Li6O2ClBr [P4/mmm, tetragonal], neutral Br vacancy defect, 40-atom supercell | PBEsol | net spin moment of the cell 1 μB | largest spin moment on one atom 0.011 μB
HfZrGe2O8 [I-4], Ga substituting for Ge (site 1 of 2), 1 in 4 | PBE (remark: doubtful) | net spin moment of the cell 0.999 μB
Hf5AlN8 [I-4m2, tetragonal], long dopant–dopant distance | PBEsol (remark: doubtful: the moment doesn't fit the electron count, so bands are partly filled on this k-mesh) | net spin moment of the cell 1.663 μB | largest spin moment on one atom 0.085 μB
erniggliite (Tl2As2SnS6), Pb atom occupying an As lattice site, 1 of 6 replaced | PBE | net spin moment of the cell 0.999 μB | largest spin moment on one atom 0.065 μB
MgI2, neutral I vacancy defect in a sheet, 36-atom supercell | PBEsol | net spin moment of the cell 1 μB | largest spin moment on one atom 0.030 μB
Tl2SiF6 [Fm-3m, cubic], Pb atom occupying a Tl lattice site, 1 of 8 replaced | PBEsol | net spin moment of the cell 0.999 μB | largest spin moment on one atom 0.311 μB
Ge3Si3N8 [P31c, trigonal], Sb atom occupying a Si lattice site, 1 of 6 replaced | PBE+D3(BJ) | net spin moment of the cell 1 μB | largest spin moment on one atom 0.429 μB
TlAlF4 [P4/mmm, tetragonal], O atom occupying a F lattice site (1-fold site), 6.25% O substitution | PBEsol | net spin moment of the cell 1 μB | largest spin moment on one atom 0.558 μB
AgAuF4 [Fmmm, orthorhombic], Pb atom occupying an Ag lattice site, 1 of 4 replaced | LDA (remark: doubtful) | net spin moment of the cell 0.325 μB | largest spin moment on one atom 0.052 μB
Li4NH [I41/a, tetragonal], Si atom occupying a N lattice site, 1 of 10 replaced | PBEsol+D3 | net spin moment of the cell 1 μB | largest spin moment on one atom 0.434 μB
GeSi2N4 [P21/m, monoclinic], C atom occupying a N lattice site (site 3 of 4), 1 of 16 replaced | LDA | net spin moment of the cell 0.999 μB | largest spin moment on one atom 0.340 μB
MgCdZnO3 [Cm, monoclinic], neutral Mg vacancy defect, biaxial ε_∥ = +1% on (11-20), 24 atoms/cell | PBEsol | net spin moment of the cell 2.002 μB | largest spin moment on one atom 0.183 μB
normal spinel Mg2SnO4 [Fd-3m], V substituting for Sn, 1 in 4 | PBEsol+U | net spin moment of the cell 0.999 μB | largest spin moment on one atom 0.953 μB
tetragonal BaTiO3 [P4mm, tetragonal], neutral Ba vacancy defect, 30-atom supercell | AM05 (remark: doubtful: the moment doesn't fit the electron count, so bands are partly filled on this k-mesh) | net spin moment of the cell 0.503 μB | largest spin moment on one atom 0.051 μB
Al2B3N5 [R3m, rhombohedral], neutral Al vacancy defect (site 1 of 2), 40-atom supercell | PBEsol (remark: doubtful: the moment doesn't fit the electron count, so bands are partly filled on this k-mesh) | net spin moment of the cell 0.508 μB | largest spin moment on one atom 0.144 μB
WMoO6 [P4cc, tetragonal], Nb atom occupying a W lattice site, 1 of 4 replaced | PBEsol (remark: doubtful) | net spin moment of the cell 0.004 μB | largest spin moment on one atom 0.000 μB